First-principles data

monoclinic Mg2CdO3 (magnesium cadmium oxide) (Cc), (010)-oriented surface, 5.0 Å slab by MACE-MPA-0 (machine-learned potential) → surface energy 1.06 J/m2
Hf3Se4 (C2/m), (010) surface, 8.9 Å film by PBEsol → surface energy 0.92 J/m2
orthorhombic strontium zinc oxide (SrZnO2) (Pna2_1), (010)-oriented surface, 10.8 Å slab by PBEsol → surface energy 0.69 J/m2
trigonal Al2GaB3N6 (P31m), (10-10)-oriented surface, 4.3 Å slab by MACE-MPA-0 (machine-learned potential) → surface energy 1.14 J/m2